DFT results

Cs2NH5 in Cm, No. 8 was studied in PBEsol, where its mean interatomic distance between cesium and its 10 nearest neighbouring atoms equals 3.121 angstrom.